DFT (r2SCAN) run on La3In7 [Cmmm] finished: CIELAB lightness L* = 87, redness (a*) = -1, CIELAB b* = 4, chroma C* = 4
DFT (r2SCAN) run on tetragonal CoGaV2 [P4/mmm] finished: CIELAB lightness L* = 80, redness (a*) = 2, CIELAB b* = -1, chroma C* = 2
DFT (r2SCAN) run on hexagonal C2GaIrV4 [P-6m2] finished: CIELAB lightness L* = 82, redness (a*) = 1, CIELAB b* = 4, chroma C* = 4
DFT (r2SCAN) run on tetragonal Pt2RhSb [P4/mmm] finished: CIELAB lightness L* = 83, redness (a*) = -1, CIELAB b* = 2, chroma C* = 2
DFT (r2SCAN) run on cubic Co4Mn3Ti [Im-3m] finished: CIELAB lightness L* = 77, redness (a*) = -3, CIELAB b* = -4, chroma C* = 5
DFT (r2SCAN) run on tetragonal BaGa2Sn2 [I4/mmm] finished: CIELAB lightness L* = 82, redness (a*) = -4, CIELAB b* = -5, chroma C* = 6
r2SCAN+rVV10 run on La4SiTe2S [P2/m] finished: CIELAB lightness L* = 58, redness (a*) = 1, CIELAB b* = -4, chroma C* = 4
DFT (r2SCAN) run on hexagonal GaNi2Ti [P6_3/mmc] finished: CIELAB lightness L* = 80, redness (a*) = -1, CIELAB b* = 2, chroma C* = 2
DFT (r2SCAN) run on orthorhombic GeRh8Sb2 [Immm] finished: CIELAB lightness L* = 85, redness (a*) = 1, CIELAB b* = 2, chroma C* = 2
r2SCAN+rVV10 run on orthorhombic BaSbSn2Sr [Imm2] finished: CIELAB lightness L* = 69, redness (a*) = 0.00, CIELAB b* = 2, chroma C* = 2
DFT (r2SCAN) run on orthorhombic Ge5Ir3Pr2 [Ibam] finished: CIELAB lightness L* = 71, redness (a*) = 1, CIELAB b* = 0.00, chroma C* = 1
DFT (r2SCAN) run on hexagonal AgYZn [P6_3/mmc] finished: CIELAB lightness L* = 85, redness (a*) = -2, CIELAB b* = 22, chroma C* = 22